Calculated properties

Ru [P63/mmc], Li_Ru at the (10-11) CTB
functional: PBEsol on r²SCAN geometries
remark: not checked against measurements
segregation energy at the smaller site in the fault plane (negative = bound): -0.437 eV

Si in place of one Al atom in the top plane of the Al-terminated NiAl(100) surface
functional: rev-vdW-DF2
remark: this method missed its lab check on pure metals
segregation energy E_seg with respect to the same type of site at a depth of 5.7 Å (negative if this site is favoured): -0.07 eV

GaP [F-43m], N on P's site at the antiphase boundary on (110), after sliding sideways from the ideal structure, charge 0
functional: r²SCAN (VASP)
remark: not checked against measurements; the reference site may not be converged
segregation energy at the site closest to the fault plane (negative = bound): 0.289 eV
minimum segregation energy among sites near the fault, negative if attractive: -0.214 eV

CdS [P63mc], Al substituting for Cd at the I2 intrinsic stacking fault on (0001), charge state +1
functional: PBEsol on r²SCAN geometries
remark: not checked against measurements
dopant segregation energy at the site closest to the fault plane, taken from the side of the polar fault with the lower dopant energy, negative values meaning segregation is favored: 0.039 eV
minimum segregation energy over sites near the planar fault, for the side of the polar fault on which the defect has the lower energy, negative if bound to the fault: 0.002 eV

AlAs [F-43m], Ge on As's site at the antiphase boundary on (110), after sliding sideways from the ideal structure, charge -1
functional: r2SCAN meta-GGA
remark: not checked against measurements; the reference site may not be converged
segregation energy at the site closest to the fault plane (negative = bound): -0.511 eV

WSi2 [I4/mmm], substitutional Al on the Si site at a stacking fault on the (110) plane, one half-crystal displaced by 1/4[1-11] relative to the other
functional: RPBE on r²SCAN geometries
remark: not checked against measurements
segregation energy at the site closest to the fault plane (negative = bound): -0.165 eV

Ir [Fm-3m], B interstitial at the (111) ISF
functional: r2SCAN meta-GGA
remark: not checked against measurements
ΔE_seg, most favourable site in the fault, negative values favouring segregation: 0.248 eV
minimum segregation energy among sites near the fault, negative if attractive: 0.029 eV

Nb [Im-3m], Nb-site Ti at the energy barrier top for 1/2[1-11] shear on (110)
functional: r2SCAN meta-GGA
remark: not checked against measurements
segregation energy at the site closest to the fault plane (negative = bound): -0.103 eV
change in fault energy per 1% of sites, estimated for a dilute random solid solution: -5.6 mJ/m²

ZnSe [F-43m], In on Zn's site at the coherent twin boundary on (111), a rotation twin, charge +1
functional: HSE06 on r²SCAN geometries
remark: not checked against measurements
dopant segregation energy at the site closest to the fault plane, taken from the side of the polar fault with the lower dopant energy, negative values meaning segregation is favored: -0.004 eV
minimum segregation energy over sites near the planar fault, for the side of the polar fault on which the defect has the lower energy, negative if bound to the fault: -0.006 eV

Rh [Fm-3m], Se on Rh's site at the intrinsic stacking fault on (111)
functional: r2SCAN meta-GGA
remark: not checked against measurements
segregation energy at the site closest to the fault plane (negative = bound): -0.141 eV

ZnTe [F-43m], P_Te at the (111) CTB, ortho-twin, in the -1 charge state
functional: HSE06 on r²SCAN geometries
remark: not checked against measurements
dopant segregation energy at the site closest to the fault plane, taken from the side of the polar fault with the lower dopant energy, negative values meaning segregation is favored: 0.026 eV
minimum segregation energy over sites near the planar fault, for the side of the polar fault on which the defect has the lower energy, negative if bound to the fault: 0.001 eV

GaN [P63mc], oxygen at a substitutional nitrogen site at the extrinsic stacking fault on the (0001) plane, charge state +1
functional: PBEsol on r²SCAN geometries
remark: not checked against measurements
dopant segregation energy at the site closest to the fault plane, taken from the side of the polar fault with the lower dopant energy, negative values meaning segregation is favored: 0.178 eV
minimum segregation energy over sites near the planar fault, for the side of the polar fault on which the defect has the lower energy, negative if bound to the fault: 0.011 eV

Al substituting for one Ti atom at a depth of 1.1 Å in Si/Ti-terminated Ti5Si3(0001)
functional: r²SCAN+rVV10 on rescaled rev-vdW-DF2 geometries
remark: the same calculation in rev-vdW-DF2 missed its lab check on pure metals; the slab may have a lower magnetic state; reference state: not fully relaxed
segregation energy E_seg with respect to the same type of site at a depth of 3.8 Å (negative if this site is favoured): 0.05 eV

SiC [P63mc], substitutional Ti on the Si site at the (3,1) single Shockley stacking fault on the (0001) plane, 4H polytype, Zhdanov notation read towards the Si face, charge state 0
functional: r²SCAN (VASP)
remark: not checked against measurements
segregation energy E_seg from a cubic site in the bulk to the site nearest the stacking-fault plane (negative values indicate attraction): 0.102 eV
ΔE_seg (most stable site near the fault vs. bulk cubic site, < 0 if bound): -0.009 eV

Zr [P63/mmc], Mo on Zr's site at the I2 stacking fault on (0001)
functional: r2SCAN meta-GGA
remark: not checked against measurements; a lower structure may be missing
segregation energy at the site closest to the fault plane (negative = bound): -0.147 eV
minimum segregation energy among sites near the fault, negative if attractive: -0.203 eV

O substituting for one Si atom at a depth of 0.3 Å in Ni/Si-terminated NiSi(111), lattice constants ordered b < a < c, oxygen displaced from the site upon relaxation
functional: rev-vdW-DF2
remark: this method missed its lab check on pure metals; reference state: a whole plane shifted sideways, so it may depend on the slab's size
segregation energy E_seg with respect to the same type of site at a depth of 4.9 Å (negative if this site is favoured): -2.62 eV